DFT results

crystal	case	method	remark	O 1s binding energy shift relative to O bonded to N in gas-phase N2O [eV]
α-cristobalite SiO2(101) slab terminated by 2.4 Me3SiO and 2.4 OH groups per nm² of surface	O atom (in N2O; bonded to N, and to Si of the surface) of reacted N2O (turned into CH3N2O (with CH3 from the slab, on Si)), coverage 0.61 per nm²	PBEsol ΔSCF on r2SCAN+rVV10 geometries	not checked against measurements; one of several forms of this termination; other products may be lower	-4.32